Simulation summary

La₂CrGa₆ (space group Fm-3m) by r2SCAN => volume 20.7 Å³ per atom
Mg6Ga5Sn (space group Immm) by r2SCAN (remark: metallic, and in good metals electrons carry most of the heat) => B/G 2.29, longitudinal speed of sound 4.38 km/s, transverse sound velocity 2.30 km/s, average speed of sound 2.57 km/s, T_Debye 286 K, κph,min 0.69 W m-1 K-1
C₁₃H₉N₃O₆S₂ (space group P-1) by r²SCAN+rVV10 => C 2p orbital occupancy per atom 2.7, normalized first moment of the occupied C 2p projected density of states about the VBM -5.01 eV, H 1s orbital occupancy per atom 0.6, normalized first moment of the occupied H 1s projected density of states about the VBM -5.85 eV, O 2p orbital occupancy per atom 4.3, normalized first moment of the occupied O 2p projected density of states about the VBM -4.09 eV
ZnTiAs2O6 (space group Cm) by r2SCAN => Zn 3d orbital occupancy per atom 9.9, normalized first moment of the occupied Zn 3d projected density of states about the VBM -4.25 eV, Ti 3d orbital occupancy per atom 1.9, normalized first moment of the occupied Ti 3d projected density of states about the VBM -3.29 eV, As 4s orbital occupancy per atom 1.4, normalized first moment of the occupied As 4s projected density of states about the VBM -6.40 eV
C16H14CdN6 (space group P21/c) by r²SCAN+rVV10 => nearest-neighbour C–H distance 1.08 Å, nearest-neighbour C–N distance 1.34 Å, distance between nearest carbon atoms 1.38 Å, nearest-neighbour Cd–N distance 2.32 Å
Ag₂BiF₅ (space group Pnma) by r²SCAN shifted to the HSE06 gap+SOC => refractive index at 589 nm for light polarized along a 1.88, b-axis refractive index at 589 nm 1.86, RI at 589 nm (along c) 1.88
Ba₄Au₉In₁₃ (space group P-6m2) by r2SCAN => ħω_p 3.57 eV, r.m.s. Fermi speed 5.57 ×10⁵ m/s, bulk resistivity × electron mean free path 22.5 ×10⁻¹⁶ Ω m², ωp,min 2.76 eV, maximum plasma frequency 4.79 eV, resistivity × MFP along the best axis 12.5 ×10⁻¹⁶ Ω m²
ScZr₂Ni₄Ge₂Si₂ (space group Immm) by r2SCAN => imaginary part of the dielectric constant due to interband transitions at 0.5 eV 33, imaginary part of the dielectric constant due to interband transitions at 0.75 eV 26, imaginary part of the dielectric constant due to interband transitions at 1 eV 21, imaginary part of the dielectric constant due to interband transitions at 1.25 eV 23, imaginary part of the dielectric constant due to interband transitions at 1.5 eV 23, imaginary part of the dielectric constant due to interband transitions at 2 eV 19
WNiRh6 (space group C2/m) by r2SCAN => average Bader charge of W 1.14 e, average Bader charge of Ni 0.19 e, average Bader charge of Rh -0.22 e
x-Ca₂SiO₄ by HSE06 => theoretical direct band gap 6.13 eV, theoretical fundamental gap including spin–orbit effects 6.13 eV
Zr₄FeRh (space group P4/mcc) by r2SCAN => formation energy from the elements -0.29 eV per atom
CoNi₄Al₅ (space group P4/mmm) by r2SCAN => volume 11.7 Å³ per atom
NbNiP (space group Pnma) by r2SCAN => ħω_p 2.18 eV, r.m.s. Fermi speed 3.91 ×10⁵ m/s, bulk resistivity × electron mean free path 42.2 ×10⁻¹⁶ Ω m², ωp,min 2.04 eV, maximum plasma frequency 2.29 eV, resistivity × MFP along the best axis 38.5 ×10⁻¹⁶ Ω m²
C₂₆H₂₄Cd₂N₆O₁₄ (space group P-1) by r²SCAN+rVV10 => me* 43.00 mₑ
Hf3TiC2As2 (space group P3m1) by r2SCAN => average Bader charge of Hf 1.85 e, average Bader charge of Ti 1.62 e, average Bader charge of C -2.16 e, average Bader charge of As -1.42 e
LaCu3Ru4O12 (space group Im-3) by r2SCAN => d ln μ/d ln V of the magnetic moment μ 1.09, hydrostatic bulk modulus 234 GPa